Computed values

According to r²SCAN+rVV10, atomic H adsorbed on bare monoclinic HfO2(-111) (coverage 0.76 per nm²) (remark: not checked against measurements) has an adsorption energy (negative if bound) of -1.28 eV and an adsorption energy (against half a free H2 molecule) of 1.06 eV.
According to HSE06-D3//r²SCAN+rVV10, adsorbed SiH3(NiPr2) on unpassivated Si(100) with a p(2×2) buckled-dimer reconstruction (0.85 intact molecules per nm²) (remark: the same calculation in r2SCAN+rVV10 missed its lab check; at best metastable, as a reacted form is lower in r2SCAN+rVV10) has an adsorption energy (negative if bound) of -1.30 eV.
According to rev-vdW-DF2, 1,2,4-triazole adsorbed on W(110), with half a layer of O in threefold hollows (2×1) (coverage 0.88 per nm², intact) (remark: not checked against measurements; at best metastable, as a reacted form is lower in r2SCAN+rVV10) has an adsorption energy (negative if bound) of -1.22 eV.
According to r²SCAN+rVV10//rev-vdW-DF2, N2O adsorbed on Ru(0001) precovered with 1.3 dmpd per nm² (1.59 nm² cell, dmpd: 2,4-dimethylpentadienyl) (remark: the same calculation in rev-vdW-DF2 missed its lab check on clean surfaces) has an adsorption energy (negative if bound) of -1.66 eV.
According to RPBE-D3//r²SCAN+rVV10, tBuOH adsorbed on α-cristobalite SiO2(101) with 2.4 OSiMe3 and 2.4 OH per nm² (0.61 intact molecules per nm²) (remark: not checked against measurements; distant slab atoms move, so it may depend on the cell's size; one of several forms of this termination) has an adsorption energy (negative if bound) of -0.48 eV.
At the RPBE-D3//r²SCAN+rVV10 level, CH4 adsorbed on bare In0.5Ga0.5As(110) (coverage 0.69 per nm², intact) (remark: the same calculation in r2SCAN+rVV10 missed its lab check; the alloy is an ordered stand-in) shows an adsorption energy (negative if bound) of -0.15 eV.
According to r²SCAN+rVV10, WCl5 adsorbed on TiN(111), with a full layer of O in the places of the next N (coverage 1.08 per nm², intact) (remark: not checked against measurements; an idealized termination; at best metastable, as a reacted form is lower in r2SCAN+rVV10) has an adsorption energy (negative if bound) of -0.51 eV.
According to ωB97M-V//r²SCAN+rVV10, AlMe2Cl adsorbed on bare Ge(100), with buckled dimers (p(2×2)) (coverage 0.78 per nm², intact) (remark: the same calculation in r2SCAN+rVV10 missed its lab check; counts from the monomer, though the vapour can be largely dimers; at best metastable, as a reacted form is lower in r2SCAN+rVV10) has an adsorption energy (negative if bound) of -1.57 eV.
According to optB88-vdW//rev-vdW-DF2, MoH2Cp2 adsorbed on Mo(110) precovered with 1.7 (Cp) per nm² (1.75 nm² cell) (remark: the same calculation in rev-vdW-DF2 missed its lab check on clean surfaces) has an adsorption energy (negative if bound) of -4.00 eV.
At the ωB97M-V//r²SCAN+rVV10 level, Cl(ads) on bare InP(110), atomic adsorption (adsorbate surface density 0.68 × 10¹⁸ m⁻²) (remark: the same calculation in r2SCAN+rVV10 missed its lab check) shows an adsorption energy (negative if bound) of -2.32 eV and an adsorption energy (against half a free Cl2 molecule) of -1.06 eV.
According to RPBE-D3//r²SCAN+rVV10, MgCp2 adsorbed on amorphous Al2O3 with 7.2 OH per nm² (0.90 intact molecules per nm²) (remark: not checked against measurements; partly dissociated, with a bond stretched by over 18%; one small patch, and a learned potential made the glass; the surface is metastable, as it has a lower form; a bond of the surface opens) has an adsorption energy (negative if bound) of -1.86 eV.
At the rev-vdW-DF2//r²SCAN+rVV10 level, HfCl4 adsorbed on bare hexagonal La2O3(0001) (0.83 intact molecules per nm²) (remark: not checked against measurements) shows an adsorption energy (negative if bound) of -2.43 eV.
According to optB88-vdW//rev-vdW-DF2, SiH4 adsorbed on Si-terminated CoSi2(111) precovered with 3.6 CO per nm² (1.12 nm² cell) (remark: the same calculation in rev-vdW-DF2 missed its lab check on clean surfaces) has an adsorption energy (negative if bound) of -0.35 eV and a change in adsorption energy from the clean surface (positive if weaker) of -0.09 eV.
At the RPBE-D3//r²SCAN+rVV10 level, AlMe2Cl adsorbed on fluorinated anatase TiO2(001), with 4.7 terminal F per nm² (coverage 0.78 per nm², intact) (remark: not checked against measurements; the real surface's reconstruction is left out; counts from the monomer, though the vapour can be largely dimers) shows an adsorption energy (negative if bound) of -1.15 eV.
According to r²SCAN+rVV10, SiH2(NHtBu)2 adsorbed on amorphous Si3N4 with 4.3 NH2 and 4.3 NH per nm² (0.43 intact molecules per nm²) (remark: not checked against measurements; one small patch, and a learned potential made the glass; the surface is metastable, as it has a lower form) has an adsorption energy (negative if bound) of -0.93 eV.
According to HSE06-D3//r²SCAN+rVV10, AlMe2Cl adsorbed on bare diamond(100), with symmetric dimers (2×1) (coverage 0.99 per nm², intact) (remark: the same calculation in r2SCAN+rVV10 missed its lab check; partly dissociated, with a bond stretched by over 18%; counts from the monomer, though the vapour can be largely dimers; at best metastable, as a reacted form is lower in r2SCAN+rVV10) has an adsorption energy (negative if bound) of -1.59 eV.
According to rev-vdW-DF2//r²SCAN+rVV10, H2S adsorbed on AlN(10-10) whose surface Al and N atoms each bind a single F and a single H, respectively (1.08 intact molecules per nm²) (remark: not checked against measurements) has an adsorption energy (negative if bound) of -0.42 eV.
At the RPBE//rev-vdW-DF2 level, O2* on Si/Ti-terminated Ti5Si3(0001) (remark: the same calculation in rev-vdW-DF2 missed its lab check; its magnetic state may differ from rev-vdW-DF2's; the program warned about an electronic state; some starts fell apart, so it may be short-lived) shows an adsorption energy (negative if bound) of -1.82 eV and a formation energy (against H2O(g) and H2(g)) of 2.90 eV.
According to rev-vdW-DF2//r²SCAN+rVV10, atomic N adsorbed on bare bixbyite Y2O3(111) (adsorbate surface density 0.52 × 10¹⁸ m⁻²) (remark: not checked against measurements) has an adsorption energy (negative if bound) of -2.21 eV and an adsorption energy (against half a free N2 molecule) of 2.95 eV.
At the ωB97M-V//r²SCAN+rVV10 level, Pt(MeCp)Me3 adsorbed on fluorinated monoclinic ZrO2(-111), with 18.0 F per nm² (0.75 intact molecules per nm²) (remark: not checked against measurements; the surface is metastable, as it has a lower form; a bond of the surface opens) shows an adsorption energy (negative if bound) of -0.80 eV.
At the r²SCAN+rVV10 level, Al(NEt2)3 adsorbed on bare Cu(111) (0.67 intact molecules per nm²) (remark: this method missed its lab check; counts from the monomer, though the vapour can be largely dimers) shows an adsorption energy (negative if bound) of -2.14 eV.
At the r²SCAN+rVV10//rev-vdW-DF2 level, CH2CHI adsorbed on the Pt (111) facet (remark: the same calculation in rev-vdW-DF2 missed its lab check) shows an adsorption energy (negative if bound) of -2.64 eV and a formation energy (against CH4(g), HI(g) and H2(g)) of 0.56 eV.
At the rev-vdW-DF2 level, adsorbed Mo(CO)6 on tetragonal MoSi2(112) (Si termination, 19.4 Mo/nm² preadsorbed) (slab area 1.65 × 10⁻¹⁴ cm² per cell) (remark: this method missed its lab check on clean surfaces; an adsorbed state may be short-lived) shows an adsorption energy (negative if bound) of -5.27 eV.
At the r²SCAN+rVV10 level, NH3 adsorbed on the clean Nb(110) surface (0.81 intact molecules per nm²) (remark: this method missed its lab check) shows an adsorption energy (negative if bound) of -1.11 eV.